Calculated properties

With DFT (PBEsol), we obtain for Cu3HfSe3S (space group R3m) a longitudinal sound velocity vl (polycrystalline) of 3.118 km s⁻¹, a transverse sound velocity vt of the polycrystalline aggregate of 1.701 km s⁻¹ and a ΘD (elastic) of 203.0 K.

With DFT (PBEsol), we obtain for ZnScRbBr6 (space group P312) a C33 of 15.11 GPa, a C44 of 5.55 GPa, a ν (Hill average) of 0.326, a longitudinal sound velocity vl (polycrystalline) of 2.522 km s⁻¹, a transverse sound velocity vt of the polycrystalline aggregate of 1.282 km s⁻¹ and a ΘD (elastic) of 132.4 K.

Calculations on In2Ga3P4Sb (space group R3m) (+0.8% biaxial strain in the (0001) plane) with r2SCAN+D3(BJ)-ATM yield an atomic volume of 24.1 Å^3/atom.

With PET-OMAD-S (machine-learned potential), we obtain for Al4NAs3 (space group Amm2) (biaxially strained by +3% in the (010) plane, cell otherwise fixed) (remark: without LO-TO splitting) a highest phonon wavenumber at q = 0 (without LO–TO splitting) of 534 cm^-1.

Calculations on Al3InP2As2 (space group R3m) (ε_biax = +2% in the (0001) plane) with SevenNet-0 (machine-learned potential) yield an atomic volume of 24.0 Å^3/atom.

With G0W0+BSE, we obtain for Na2H2S (space group C2/c) an electron–hole binding energy of the lowest direct excitonic state of 0.701 eV, an energy of the first bright exciton of 5.341 eV and a n(589 nm) with excitonic effects of 1.988.

With DFT (PBEsol), we obtain for V5Pt3 (space group P-4m2) a bulk modulus B0 of 247 GPa.

Calculations on In5C3N (space group P63mc) with DFT (PBEsol) yield a bulk modulus B0 of 111 GPa.